Compound; System; Theory; Remark; Direction-averaged optical permittivity
tetragonal (P42/nmc) ZrO2:La with La at a cation-site fraction of 6.25% and compensating V_O at an O-site fraction of 1.56%; clamped to the polar phase's (111) plane at -3% biaxial strain, in its own lowest orientation, one quasi-random Zr30La2O63 cell; r2SCAN+rVV10; "not checked against measurements; the tetragonal cell is distorted, and is tetragonal only on average"; 4.88